Simulation summary

PBEsol predicts that Cu1 In1 S1 Se1 (C2) (P1 ordering, 50% unlike pairs) has a Voigt–Reuss–Hill shear modulus of 21.33 GPa, a VRH-averaged elastic modulus E of 57.69 GPa, a maximum phonon frequency at Γ (simulation cell) of 331.0 cm^-1, an E − E(Cc ordering) of 60.08 meV per atom, a Voigt-Reuss-Hill Poisson ratio ν_VRH of 0.353 and a longitudinal sound speed in the polycrystalline material of 4.180 km/s.
r2SCAN predicts that Sr2Pd4ZnGe3 (P-4m2) has an E_form of -0.71 eV/atom.